When Al2InPAs2 (I-4m2, tetragonal) is calculated with DFT (LDA), the lowest optical phonon at the zone centre (negative if imaginary) is 64.36 cm⁻¹.